DFT results

With HSE06+D3, we obtain for tetragonal AgCuZnSiTe<sub>4</sub> [I-4, No. 82] a net magnetic moment μ of 0.0 Bohr magnetons per atom. Calculations on tetragonal Tl<sub>2</sub>Ga<sub>2</sub>SiSe<sub>6</sub> [I4/mcm, No. 140] with r²SCAN+rVV10 yield a net magnetic moment μ of 0.0 Bohr magnetons per atom. Calculations on Nb12N13 [C2/m] with r²SCAN yield a net magnetic moment μ of 0.0 Bohr magnetons per atom. With r²SCAN, we obtain for tetragonal TiNb<sub>3</sub>Al<sub>8</sub> [I4/mmm, No. 139] a net magnetic moment μ of 0.0 Bohr magnetons per atom. With r²SCAN+rVV10, we obtain for orthorhombic ScGaS<sub>3</sub> [Cmc2<sub>1</sub>, No. 36] a net magnetic moment μ of 0.0 Bohr magnetons per atom. Calculations on CsNbHg6P13 [P-3] with r²SCAN+rVV10 yield a net magnetic moment μ of 0.0 Bohr magnetons per atom. With r²SCAN+rVV10, we obtain for monoclinic BaInAsTe [P2<sub>1</sub>/c, No. 14] a net magnetic moment μ of 0.0 Bohr magnetons per atom. With r²SCAN+rVV10, we obtain for monoclinic LaAl<sub>3</sub>O<sub>6</sub> [C2/c, No. 15] a net magnetic moment μ of 0.0 Bohr magnetons per atom. With r²SCAN, we obtain for GaCrO3 [C2/m] a net magnetic moment μ of 0.0 Bohr magnetons per atom. Calculations on orthorhombic LiZr<sub>3</sub>NiPt<sub>2</sub>AlSn<sub>2</sub> [Imm2, No. 44] with GGA-PBEsol yield a net magnetic moment μ of 0.0 Bohr magnetons per atom. With r²SCAN+rVV10, we obtain for orthorhombic Sr<sub>11</sub>InSb<sub>9</sub> [Iba2, No. 45] a net magnetic moment μ of 0.0 Bohr magnetons per atom. Calculations on monoclinic Co<sub>2</sub>Fe<sub>3</sub>(BO<sub>3</sub>)<sub>5</sub> [C2/c, No. 15] with r²SCAN+U yield a net magnetic moment μ of 0.0 Bohr magnetons per atom. With r²SCAN+rVV10, we obtain for trigonal K<sub>2</sub>Ge(PO<sub>4</sub>)<sub>2</sub> [P-3, No. 147] a net magnetic moment μ of 0.0 Bohr magnetons per atom. Calculations on Pd5RhTe4 [P1] with r²SCAN yield a net magnetic moment μ of 0.0 Bohr magnetons per atom. Calculations on tetragonal Tl<sub>2</sub>ZnSnS<sub>4</sub> [I-42m, No. 121] with r²SCAN yield a net magnetic moment μ of 0.0 Bohr magnetons per atom. With GGA-PBEsol, we obtain for KLaCo3Ge3 [P4/nmm] a net magnetic moment μ of 0.0 Bohr magnetons per atom. With HSEsol, we obtain for Ca7CdZn16Sb16 [C2/m] a net magnetic moment μ of 0.0 Bohr magnetons per atom. With r²SCAN, we obtain for Sc4Ta2C5 [C2/m] (remark: the magnetic order is undecided) a net magnetic moment μ of 0.1 Bohr magnetons per atom. With r²SCAN, we obtain for tetragonal Mn<sub>2</sub>ThU<sub>7</sub>N<sub>16</sub> [P4/mmm, No. 123] a net magnetic moment μ of 0.0 Bohr magnetons per atom. Calculations on monoclinic Sc<sub>3</sub>C<sub>2</sub> [P2/m, No. 10] with r²SCAN (remark: the magnetic order is undecided) yield a net magnetic moment μ of 0.0 Bohr magnetons per atom. With r²SCAN+rVV10, we obtain for BiSbS3 [Pnma] a net magnetic moment μ of 0.0 Bohr magnetons per atom. Calculations on triclinic Lu<sub>11</sub>CuTa<sub>4</sub>O<sub>28</sub> [P1, No. 1] with r²SCANh yield a net magnetic moment μ of 0.0 Bohr magnetons per atom. Calculations on orthorhombic AgGa<sub>11</sub>O<sub>17</sub> [Cmcm, No. 63] with r²SCAN yield a net magnetic moment μ of 0.0 Bohr magnetons per atom. Calculations on tetragonal La<sub>5</sub>PdTe<sub>4</sub> [I4/m, No. 87] with r²SCAN yield a net magnetic moment μ of 0.0 Bohr magnetons per atom.